First-principles data

At the optB86b-vdW level, Zr2PCl2 in R-3m shows an enthalpy of formation of -1.73 eV/atom.
According to DFT-r2SCAN, TbNa3Cl6 in R3 (remark: 4f moments left out) has a net magnetic moment μ of 0.00 Bohr magnetons per atom.
According to DFT-r2SCAN, TaVH2 in P2/m has a net magnetic moment μ of 0.00 Bohr magnetons per atom.
According to DFT-r2SCAN, CuLuPbS3 in Cmcm has an electronic contribution to the dielectric constant from r2SCAN of 8.92.